First-principles data

## MgLa2GeO6 in P4/mmm
GGA-PBEsol results
remark: doubtful
hole conductivity effective mass (directional harmonic mean): 1.042 m0

## bismuth nickelate in R3c
MACE-MPA-0 (machine-learned potential) results
remark: doubtful: it relaxed to a cell whose proportions differ from the given one's by over 8%
V/N: 12.7 Å^3/atom

## Pb6C5Ge in P3m1, at 4.5 GPa
AM05 results
remark: doubtful
near-Fermi-level density of states (DOS, window half-width ≈ 0.4 eV): 0.193 states/eV per atom

## ordered PtGe0.25Si0.75 in P21/m, at 10 GPa
r²SCAN results
near-Fermi-level density of states (DOS, window half-width ≈ 0.4 eV): 0.145 states/eV per atom

## niccolite (nickel arsenide), -3% biaxial strain in the (0001) plane, other dimensions held
MACE-MPA-0 (machine-learned potential) results
remark: without LO-TO splitting
highest optical phonon frequency at Γ: 298 cm^-1

## zinc-blende ZnSe, +1.5% biaxial strain in the (001) plane
GGA-PBE results
strain energy per atom: 2.454 meV/atom
mean biaxial stress (tension positive): 0.979 GPa

## CdSnSbBi in Pmm2, -3% biaxial strain in the (100) plane
LDA results
remark: doubtful: it relaxed to a cell whose proportions differ from the given one's by over 8%
V/N: 26.5 Å^3/atom

## silver in I4/mmm
r²SCAN results
remark: doubtful: it includes the strain energy of another functional's geometry
structural energy difference ΔE relative to the fcc phase: 26.68 meV/atom

## TaHfC2 in P4/mmm, on the lattice of TaNbC2
PET-OMat-S (machine-learned potential) results
remark: without LO-TO splitting
highest optical phonon frequency at Γ: 654 cm^-1

## La2RuTiO6 in Fm-3m, at 15 GPa
LDA results
a: 7.610 angstrom
density: 7.879 g/cm^3
average nearest-neighbor distance: 2.040 angstrom
shortest Ti–X distance (X in the first shell): 1.870 angstrom
d_max from Ti to its first coordination shell: 1.870 angstrom
volume strain εV: -5.601 %

## PbSi4CGe4 in R3m
r²SCAN results
ΔEf: 0.37 eV/atom

## indium monoselenide, two-dimensional (2D) nanosheet
LAK results
EA: 4.21 eV

## ordered GeS0.25Se0.5Te0.25 in Pm, +1% biaxial strain in the (001) plane
LDA+SOC results
CBM effective mass: 0.21 m0

## ordered In0.5Ga0.25Al0.25N in Cm, +2% biaxial strain in the (001) plane, other dimensions held
GFN1-xTB (tight binding) results
strain energy per atom: 6.968 meV/atom
mean biaxial stress (tension positive): 3.613 GPa

## gamma-lithium aluminate, +1.6% biaxial strain in the (001) plane, other dimensions held
GGA-PBEsol results
average nearest-neighbor distance: 1.821 angstrom
shortest Li–X distance (X in the first shell): 1.970 angstrom
d_max from Li to its first coordination shell: 2.078 angstrom

## CAsH6F, sheet
HSEsol results
remark: doubtful
EA: 2.17 eV

## Na3BiSe4 in I-43m
GGA-PBEsol results
remark: without LO-TO splitting
highest optical phonon frequency at Γ: 206 cm^-1

## CoIrNi2Si8 in R-3m, +1% uniaxial strain along [0001]
GGA-PBEsol results
average strain perpendicular to the loading direction: -0.299 %

## TiSnS4 in Imma, -0.75% biaxial strain in the (100) plane
GGA-PBE results
strain energy per atom: 0.828 meV/atom
mean biaxial stress (tension positive): -0.655 GPa

## LaLuAl2O6 in Pmma, -3.6% biaxial strain in the (010) plane, other dimensions held
GGA-PBE results
CBM effective mass: 0.72 m0

## Ni3Fe in C2/m
GGA-PBE results
a: 8.302 angstrom
length of lattice vector b: 2.499 angstrom
lattice constant c: 4.349 angstrom
density: 8.666 g/cm^3
average nearest-neighbor distance: 2.497 angstrom
β angle of the conventional unit cell: 99.94 deg

## CsAlO2 in Fd-3m, -1% biaxial strain in the (001) plane
PET-OMat-S (machine-learned potential) results
strain energy per atom: 1.086 meV/atom
mean biaxial stress (tension positive): -1.020 GPa

## MgScS2I in I-4m2
GGA-PBEsol results
remark: without LO-TO splitting
highest optical phonon frequency at Γ: 377 cm^-1

## ordered Na0.5Li0.5AlSe2 in P4/mmm
PET-OMAD-S (machine-learned potential) results
V/N: 18.9 Å^3/atom